Computed values

compound & symmetry & system & method & remark & result & experiment \\
\hline
CdCoO$_{2}$ & No. 115 & - & DFT-LDA & not the ground state & density of states N(E) averaged over approximately E$_{F}$ ± 0.2 eV 0.641 states/eV per atom; average electron speed at the Fermi level 1.571 10⁵ m/s; spin polarization P close to the Fermi level -81.39 %; G$_{VRH}$ 11.74 GPa; modulus of elasticity (Hill average) 34.20 GPa; C$_{11}$ 196.8 GPa & - \\
Ta2O5 & Cm & - & LAK & doubtful: it includes the strain energy of another functional's geometry & enthalpy of formation -3.14 eV/atom & Ta2O5 (β, orthorhombic): formation enthalpy -2047.3 kJ/mol \\
AgCuLi$_{2}$S$_{2}$ & No. 187 & - & DFT (PBEsol) & doubtful: the gap is so narrow that the bands may be inverted & hole effective mass (harmonic mean over directions) 0.143 mₑ & - \\
KMnAs$_3$O$_9$ & P$\bar{6}$c2 & - & PBE+U & - & enthalpy of formation -1.84 eV/atom & - \\
CoFe$_{2}$Ni$_{3}$Pd$_{2}$ & No. 12 & - & EAM (force field) & - & compression modulus 150 GPa & - \\
Mg3PAs & Cmme & +2.4% uniaxial strain along [001] & GW (G0W0 from PBE) & - & calculated lowest direct bandgap 1.124 eV & - \\
LaY2LuO6 & P3m1 & +4.5% uniaxial strain along [0001], other dimensions held & DFT (PBE) & - & applied uniaxial stress (σ > 0 for tension) 6.569 GPa & - \\
Mg$_{2}$SSe & No. 156 & at 1 GPa & r2SCAN+D3(BJ) & - & volume per atom 23.7 Å3/atom & - \\